{"formula": "ZrTi₂O(100) surface", "sg": "Cmmm, no. 65", "xc": "r2SCAN+rVV10", "surface energy [J/m2]": 2.17}
{"formula": "1T-Gd₂CCl₂", "sg": "P-3m1, no. 164", "xc": "r2SCAN+rVV10", "elongation of the equilibrium shape": 1, "flatness of the equilibrium shape": 5.9, "share of the equilibrium shape on its main form of face [%]": 73, "mean surface energy of the equilibrium shape [J/m²]": 0.28, "formation energy of a 5 nm particle [eV per atom]": -1.683, "sphericity of the equilibrium shape": 0.58}
{"formula": "Ce₃Al₄Si₆(10-15) surface", "sg": "P-3m1, no. 164", "xc": "DFT-r2SCAN", "work function [eV]": 4.02}
{"formula": "Ta₁₁MoSi₂₄(021) surface", "sg": "C2, no. 5", "xc": "DFT-r2SCAN", "surface energy [J/m2]": 2.24}
{"formula": "NiV₉O₁₅(10-1) surface", "sg": "P-1, no. 2", "xc": "DFT-r2SCAN", "work function [eV]": 3.51}
{"formula": "ordered Sc₁.₅In₀.₅N", "sg": "P6₃/mmc, no. 194", "xc": "DFT-r2SCAN", "volume [Å³/atom]": 15.2}
{"formula": "LiNdO₂(111) surface", "sg": "P2₁/c, no. 14", "xc": "DFT-r2SCAN", "surface energy [J/m2]": 1.12}
{"formula": "Ti4BeN2", "sg": "Cmcm", "case": "(023) surface", "xc": "DFT-PBEsol", "surface energy [J/m2]": 2.47}